CaSr4Cl10 (Immm, no. 71) by r2SCAN meta-GGA → depth of the self-trapped hole's level 3.01 eV, hole self-trapping energy 1.102 eV
RbScO2 (P63/mmc) by r2SCAN meta-GGA → depth of the self-trapped hole's level 1.50 eV, hole self-trapping energy 0.49 eV
gamma-Ca2SiO4 (Pnma, no. 62) by r2SCAN meta-GGA → depth of the self-trapped hole's level 2.14 eV, hole self-trapping energy 0.75 eV, depth of the level of a hole self-trapped on O 2.14 eV
BaTeF6 (Fdd2, no. 43) by r2SCAN+rVV10 → depth of the self-trapped hole's level 4.34 eV, hole self-trapping energy 1.804 eV